Computed values

PBEsol run on Ruddlesden-Popper phase Sr₃Ti₂O₇, (001) film clamped to the lattice of SrVO3, space group Ccce, the ideal Ruddlesden-Popper cell's axes a ≤ b (remark: the same calculation in r2SCAN+rVV10 missed its lab check; r2SCAN+rVV10 missed a lab check of how strain shifts anatase's soft mode) finished: frequency of the a-polarised soft phonon = 120 cm-1, b-axis soft-mode frequency = 120 cm-1, soft phonon frequency for polarization along c = 199 cm-1, relative weight of the soft mode in the phonon part of the permittivity (E ∥ a) = 0.11, b-axis soft-mode contribution normalized to the b-axis ionic dielectric constant = 0.11, soft-mode fraction of the ionic dielectric constant along c = 0.39
transition-state theory with Eckart tunneling on r2SCAN-D4//ωB97X-D3(BJ) run on the gas-phase reaction Si(CH3)2(N(CH3)2)2 + cyclo[OSiH2OSiH2OSiH2] → Si(CH3)2(N(CH3)2)(OSiH2OSiH2OSiH2N(CH3)2), second reactant: a molecular model of a siloxane ring of three Si; surface modeled: silica (remark: not checked against measurements) finished: log₁₀[k∞(100 °C)/(cm³ molec⁻¹ s⁻¹)] = -26.6, log₁₀[k∞(200 °C)/(cm³ molec⁻¹ s⁻¹)] = -24.7, log₁₀[k∞(300 °C)/(cm³ molec⁻¹ s⁻¹)] = -23.4, log₁₀[k∞(400 °C)/(cm³ molec⁻¹ s⁻¹)] = -22.4
r²SCAN run on a-InGaZnO₄, Zn atom (bonded to 4 O; 3.18 Å from the defect) at interstitial H (charge +1; as a hydroxyl; nearest metals In at 2.5 Å, Ga at 2.5 Å, Zn at 2.5 Å, In at 2.5 Å and In at 3.0 Å) (remark: not checked against measurements; a learned potential made the glass; without the cell's charged background, about 0.2 eV higher per unit of positive charge; with the core hole its sign may differ) finished: initial-state Zn 1s core-level binding energy shift relative to the Zn average in the defect-free film = 0.16 eV, Zn 1s binding energy shift without final-state effects, relative to the same atom in the absence of the defect = 0.12 eV
rev-vdW-DF2//r2SCAN+rVV10 run on methyl-terminated amorphous SiO₂ with residual OH (2.8 Si-CH₃ and 1.4 OH per nm²), a model of SiOCH, reaction [C4H11O3Si]* + Ru(tmm)(CO)3 → [C4H11O3Si]Ru(tmm)(CO)2* + CO (Ru(tmm)(CO)3 = tricarbonyl(trimethylenemethane)ruthenium) at a full inhibitor layer of butyltrihydroxysilane (bound by Si(nBu)(OH)3 → SiC4H11O3* + H*; 2.8 per nm²), supercell area of 1.45 nm² (remark: not checked against measurements; one patch of a glass that a learned potential made; the slab may have a lower form) finished: final-state energy with products adsorbed, relative to reactants at infinite separation = 0.89 eV, reaction energy between isolated reactants and isolated products = 1.03 eV
r2SCAN + SOC run on ZrSiTe in No. 129, r2SCAN-relaxed structure (remark: without dispersion, so weakly bound layers or chains may lie too far apart) finished: ⟨vF⟩ = 7.08 ×10⁵ m/s
ωB97M-V/SMD//B3LYP-D4 with 12 explicit outer waters run on aqueous acid–base equilibrium [Cr(OH)₃(H₂O)₃] ⇌ H⁺ + [Cr(OH)₄(H₂O)₂]⁻ (remark: this method missed its lab check; the method's mean absolute error on like measurements is 1.6 log units) finished: pK_a at 25 °C = 8.7, standard-state reaction Gibbs free energy (25 °C) = 49.4 kJ mol⁻¹
HSE06 on r2SCAN geometries run on Si in No. 227, B_i at the interstitial-type Frank partial, Burgers vector 1/3⟨111⟩, line along ⟨110⟩, fault plane (111), core structure: 5/7 ring, with every atom fourfold, one defect per 15.4 Å of line (remark: the same calculation in r2SCAN missed its lab check) finished: dislocation binding energy with the Fermi level at the middle of the band gap, positive if attractive, defect charge +1 in the bulk and -1 at the dislocation core = 2.20 eV, binding energy to the dislocation in charge state +1 (positive = attractive) = 1.91 eV, binding energy to the dislocation in charge state -1 (positive = attractive) = 2.83 eV
LAK on r2SCAN geometries run on amorphous indium gallium zinc oxide with an atomic ratio of In:Ga:Zn = 2:3:1, O atom (bonded to 1 In and 2 Ga; 2.64 Å from the defect) at an O vacancy holding one H (charge -1; as H on metal; the missing O was bonded to 2 In and 1 Ga; nearest metals Ga at 1.8 Å, In at 2.2 Å, In at 2.2 Å, Ga at 3.4 Å and In at 3.5 Å) (remark: such values missed their lab check; a learned potential made the glass; it may ionize in a larger cell; metals trap two of the electrons, and in HSE06 such forms are almost never as stable as charge +1; includes a lasting rearrangement of the glass) finished: ¹⁷O quadrupolar coupling constant C_Q = 4.81 MHz
r²SCAN run on beta-Ga2O3 in C2/m, Ti on Ga's site, octahedral Ga site, charge +1 finished: Ti displacement from the ideal lattice site = 0.06 Å
r2SCAN+rVV10 run on (Zn, Si) co-doped layered hexagonal AlN with 25% Zn and 25% Si on the cation sites, layers held flat, zero stress, one Al₂₄Zn₁₂Si₁₂N₄₈ special quasirandom structure (SQS) finished: effective coordination number of N = 3.9, average bond distance of N to its bonded neighbors = 1.901 Å
r2SCAN+rVV10 run on amorphous Al₂O₃ surface with 7.2 fluorine atoms per square nanometer, etch step *AlF + HF(g) → *AlF-F + H (on 1 O) (HF splitting its H-F bond), at a site with one Al that starts bonded to F at 1.78, O at 1.80, O at 1.88, O at 1.88 and O at 1.88 Å, 1.11 nm² cell (remark: a surface atom is also pulled from its site; one patch of a glass that a learned potential made; one site of one small amorphous model; the surface is metastable, as it has a lower form) finished: zero-point energy correction to the reaction energy relative to the separated reactants = 0.09 eV
r2SCAN-D4/SMD//B3LYP-D4 run on the aqueous cleavage of the Si-O bond of Si(OSiH3)3-OSiH3 (a cluster model of SiO2) by water, 3 further explicit waters, in pure water, associative path (remark: this method missed its lab check) finished: ΔG‡(25 °C, largest rise from reactants or any earlier minimum) = 79.2 kJ mol⁻¹, log10 of the pseudo-first-order Eyring rate constant per bond in s⁻¹ at 25 °C in pure water = -1.1
scalar-relativistic Hartree-Fock run on Mo–Cs pair (neutral atoms, isolated), lowest-lying state found, central collision (b = 0), energy in the centre-of-mass frame (remark: not checked against measurements) finished: distance of closest approach at 1 eV = 2.884 Å, distance of closest approach at 3 eV = 2.398 Å, distance of closest approach at 10 eV = 1.944 Å, distance of closest approach at 30 eV = 1.609 Å, distance of closest approach at 100 eV = 1.278 Å, distance of closest approach at 300 eV = 0.990 Å
r²SCAN run on a-InZnO (In:Zn = 1:3), O atom (neighbours Zn at 1.91 Å (which has 4 O), Zn at 1.98 Å (4 O), Zn at 1.99 Å (5 O), Zn at 2.05 Å (5 O); 3.42 Å from the defect) at an O vacancy (charge +1; the missing O was bonded to 1 In and 3 Zn; nearest metals Zn at 1.9 Å, Zn at 1.9 Å, Zn at 2.5 Å, In at 2.6 Å and In at 3.3 Å) (remark: not checked against measurements; a learned potential made the glass; it may ionize in a larger cell; this form is never the stable one in HSE06) finished: Fermi contact coupling A_iso of ¹⁷O = -33.4 MHz, principal ¹⁷O hyperfine coupling constant of smallest magnitude = -27.5 MHz, intermediate-magnitude principal value of the ¹⁷O hyperfine tensor = -27.5 MHz, ¹⁷O hyperfine coupling Azz (largest-magnitude principal value) = -45.1 MHz
r2SCAN+rVV10 run on layered hexagonal phase of Al₀.₇₅Sc₀.₂₅N with a gallium cation fraction of 8.33%, constrained to stay flat, zero stress, one Al₃₂Sc₁₂Ga₄N₄₈ special quasirandom structure (SQS) finished: effective coordination number of Al = 4.6, average bond distance of Al to its bonded neighbors = 1.968 Å, effective coordination number of Ga = 4.4, average bond distance of Ga to its bonded neighbors = 1.999 Å, effective coordination number of Sc = 4.9, average bond distance of Sc to its bonded neighbors = 2.106 Å
r²SCAN run on interstitial hydrogen in amorphous indium tin zinc oxide (In:Sn:Zn = 3:1:2), charge -1, hydroxyl O bonded to Zn at 2.09 and 2.09 Å and In at 2.10 Å, next O at 1.49 Å from H (remark: a learned potential made the glass; this method's wavenumbers just missed their lab check) finished: harmonic O–H stretch wavenumber = 2275 cm-1, O–H bond distance = 1.042 Å, H Bader charge = 0.62 e
r2SCAN+rVV10 run on bare Si(001)-2×1 surface with one As atom buried just below the reaction site, reaction SiH2Cl2(g) → SiHCl2* + H* (dissociative adsorption) at the two atoms of one dimer (bare Si and bare Si), surface supercell of 2.36 nm² (remark: this method missed its lab check on barriers) finished: forward reaction barrier from the adsorbed state = 0.24 eV, ETS relative to separated reactants = -0.10 eV, reverse activation energy = 2.06 eV, max(Ej − Ei) over all states i and later states j of the reaction path = 0.24 eV
HSE06 on r2SCAN geometries run on amorphous indium gallium zinc oxide with an atomic ratio of In:Ga:Zn = 1:4:1, Ga atom (neighbours O at 1.82, 1.83 and 1.93 Å; nearest metal Ga at 2.89 Å; 1.74 Å from the defect) with the most spin in its sphere at an O vacancy (charge +1; the missing O was bonded to 3 Ga; nearest metals Ga at 1.7 Å, Ga at 1.9 Å, Ga at 2.6 Å, Zn at 3.4 Å and Ga at 3.4 Å) (remark: not checked against measurements; a learned potential made the glass; this method's Ga and In couplings were 30 to 70% too small in two measured radicals; the isotropic part lacks core polarization; this form is never the stable one in HSE06) finished: ⁶⁹Ga isotropic hyperfine coupling constant = 1379 MHz, ⁶⁹Ga principal HFCC (smallest in magnitude) = 1312 MHz, ⁶⁹Ga HFC tensor principal value of intermediate magnitude = 1316 MHz, ⁶⁹Ga HFC tensor principal value of greatest magnitude = 1509 MHz
RPBE//r2SCAN+rVV10 run on clean (110) surface of molybdenum, reaction C6H13* → C6H12 + H* at a full inhibitor layer of hexanethiol (bound by HexSH → C6H13* + S* + ½ H2; 2.6 per nm²), supercell area of 1.54 nm² (remark: r2SCAN+rVV10 missed its lab check on layers' densities and losses) finished: activation energy Ea = 0.37 eV, reaction energy before product desorption = 0.10 eV, reaction energy including product desorption = -0.34 eV, reaction energy for desorption of the gaseous product = -0.45 eV
rev-vdW-DF2 run on W(110) with N at the transition state for inward diffusion, N coverage 1.8 atoms/nm², between the most stable subsurface sites at depths of up to 2.15 Å and 2.15–4.3 Å finished: maximum host-atom displacement Δr_max = 0.24 Å, host strain energy E_strain = 1.47 eV
r²SCAN run on monoclinic HfO₂, tin interstitial migration, path: the lowest for long-range travel along one line, charge 0 (remark: not checked against measurements) finished: lowest principal value of the elastic dipole difference, saddle point minus orientation-averaged ground state (positive = expansive) = 3.7 eV, intermediate principal value of the saddle-point elastic dipole tensor relative to the orientation-averaged ground state (positive = expansive) = 12.3 eV, max. principal value of the migration dipole tensor, transition state minus orientational average of the ground state (> 0 for expansion) = 20.0 eV
r²SCAN run on Cl in place of Al at the Σ = 7 (321) symmetric tilt grain boundary (tilt axis [1̄11]) in CsCl-type NiAl, one segregated atom for every 0.92 nm² of boundary (remark: not checked against measurements; the solute relaxes over 1 Å off that site) finished: impurity segregation energy at the most favourable site with respect to a substitutional lattice site in bulk NiAl (negative = exothermic) = -1.68 eV
scalar-relativistic r2SCAN run on an isolated pair of neutral Cr and Bi atoms, lowest electronic state found finished: E(next) − E(lowest) for the electron configurations found at R = 1.2 Å = 0.02 eV, E(next) − E(lowest) for the electron configurations found at R = 1.3 Å = 0.43 eV, E(next) − E(lowest) for the electron configurations found at R = 1.4 Å = 0.05 eV, E(next) − E(lowest) for the electron configurations found at R = 1.5 Å = 0.20 eV, E(next) − E(lowest) for the electron configurations found at R = 1.6 Å = 0.03 eV, E(next) − E(lowest) for the electron configurations found at R = 1.8 Å = 0.57 eV
HSE06+rVV10 on r2SCAN+rVV10 geometries run on one Cs atom on suspended single-layer 1H-MoS₂ with a vacancy cluster of one Mo plus three nearest-neighbour S atoms, cut from the top face (remark: the same calculation in r2SCAN+rVV10 missed its lab check) finished: −ΔE_ads at the most stable site, relative to the free atom = 3.32 eV, transition-state energy for penetration relative to the free atom = 1.58 eV, energy of the most strongly bound site measured from the adatom state on the pristine sheet = -1.14 eV, energy relative to an adatom on the pristine sheet at the transition state for passing through = 3.76 eV
r2SCAN+rVV10//rev-vdW-DF2 run on Ir(CH3C(O)CC(CH3)O)(acac)2 adsorbed on Ir(111) precovered with 15.5 Si per nm², 1.61 nm² cell, acac: acetylacetonate (remark: the same calculation in rev-vdW-DF2 missed its lab check on clean surfaces; an adsorbed state may be short-lived) finished: formation energy referenced to solid Ir and gas-phase CH₄, H₂O and H₂ = 15.70 eV
ωB97X-D3(BJ) run on gaseous SiHFCl2⁺, doublet, cation of: dichlorofluorosilane finished: F–Si–H interatomic angle = 116 degrees
ωB97X-D3(BJ) run on gaseous BH(OiPr)⁻, singlet, anion of: hydrido(isopropoxo)boron finished: distance between the central B atom and a coordinating H atom = 1.253 Å, internuclear separation R(B–O) = 1.405 Å, H–B–O interatomic angle = 104 degrees
r2SCAN ΔSCF run on B3 AlAs, vacant aluminum site, charge -3, atom: As with 3 Al at 2.40 to 2.41 Å, 2.2 Å from the defect (remark: such values missed their lab check; less sure, as charge may have moved towards the hole) finished: As 3d core-level shift relative to the perfect crystal = -1.76 eV, final-state term of the As 3d CLS (referenced to the defect-free bulk) = -0.06 eV
HISS run on amorphous indium gallium oxide (2:1 In:Ga) with one O replaced by F, mean across sites, EF at CBM, reservoirs ½F₂ and ½O₂ (remark: a learned potential made the glass; not checked against measurements) finished: E_f (q = +1) = -0.76 eV
RPBE run on Hf2Si in I4/mcm, Hf-Si divacancy (remark: the same calculation in r2SCAN missed its lab check on diffusion in compounds) finished: migration barrier along c = 0.87 eV, Ea of diffusion along [001], formation energy included, stoichiometric material at 300 °C = 6.44 eV
optB88-vdW//rev-vdW-DF2 run on reaction H₂* + I* → HI* + H* on Al-terminated Al₃Ta(110) (remark: the same calculation in rev-vdW-DF2 missed its lab check) finished: activation energy relative to the separately adsorbed reactants = 1.62 eV
LAK on r2SCAN geometries run on a-InGaO (In:Ga = 1:2), In atom (with a share of the trapped electrons; neighbours O at 2.11, 2.17, 2.19, 2.24 and 2.27 Å; nearest metal In at 2.75 Å; 6.0 Å from the defect) at an O vacancy holding one H (charge -1; as H on metal; the missing O was bonded to 4 Ga; nearest metals Ga at 1.7 Å, Ga at 2.0 Å, Ga at 2.2 Å, Ga at 2.2 Å and Ga at 3.3 Å) (remark: such values missed their lab check, which had only other elements; a learned potential made the glass; it may ionize in a larger cell; metals trap two of the electrons, and in HSE06 such forms are almost never as stable as charge +1) finished: ¹¹⁵In nuclear quadrupole coupling constant (C_Q) = 183 MHz, quadrupole asymmetry parameter η = 0.31